First-principles data

Cu3CSe (space group #47), +0.5% [100] uniaxial strain by PBE → lattice constant a 2.804 Å, lattice constant b 3.832 Å, lattice constant c 6.501 Å, density 6.694 g/cm³, mean distance to the nearest neighbour 2.096 Å, shortest distance from Cu to its first shell of neighbours 1.916 Å